Simulation summary

silver gold sulfide Ag3Au5S4 [P-1, #2] by r2SCAN+rVV10, from the elastic constants → polycrystalline longitudinal sound velocity 2.20 km/s, shear-wave speed in the polycrystal 0.92 km/s, elastic Debye temperature 106 K
Ti5Mo2C3N4 [R3m, #160] by r2SCAN, from the elastic constants → polycrystalline longitudinal sound velocity 9.70 km/s, shear-wave speed in the polycrystal 5.82 km/s, elastic Debye temperature 894 K
sodium silver bismuth telluride NaAgBi2Te4 [P2/m, #10] by r2SCAN+rVV10, from the elastic constants → polycrystalline longitudinal sound velocity 3.11 km/s, shear-wave speed in the polycrystal 1.65 km/s, elastic Debye temperature 174 K
ThSiS [P4/nmm, #129] by PBE, from the elastic constants → polycrystalline longitudinal sound velocity 4.87 km/s, shear-wave speed in the polycrystal 2.69 km/s, elastic Debye temperature 315 K
barium thorium sulfide BaThS6 [Pm-3, #200] by r2SCAN, from the elastic constants → polycrystalline longitudinal sound velocity 4.86 km/s, shear-wave speed in the polycrystal 2.91 km/s, elastic Debye temperature 340 K
Ruddlesden-Popper Sr3Fe2O6 by r2SCAN+U, from the elastic constants → polycrystalline longitudinal sound velocity 6.27 km/s, shear-wave speed in the polycrystal 3.42 km/s, elastic Debye temperature 469 K
triclinic ruthenium tetraphosphide by r2SCAN+rVV10, from the elastic constants → polycrystalline longitudinal sound velocity 8.12 km/s, shear-wave speed in the polycrystal 4.93 km/s, elastic Debye temperature 645 K
TiNiGe half-Heusler by r2SCAN, from the elastic constants → polycrystalline longitudinal sound velocity 6.52 km/s, shear-wave speed in the polycrystal 3.75 km/s, elastic Debye temperature 504 K